r²SCAN+rVV10 predicts that RuRhAl2 (space group Fm-3m) has a volume of 13.1 Å³/atom.